First-principles data

MgCd3S4 [P-43m, cubic], Li replacing Mg (Li_Mg); the study of a defect (r2SCAN+rVV10, against HSE06's band edges, with one trapped carrier's self-interaction removed); defect formation energy for a midgap Fermi level, minimized over the allowed atomic chemical potentials 0.36 eV